Computed values

crystal	symmetry	functional	energy of mixing from LaY3Hf4O14 and LaY3Zr4O14 in the R-3m structure [meV/atom]
LaY3HfZr3O14	R-3m	r²SCAN	-0.291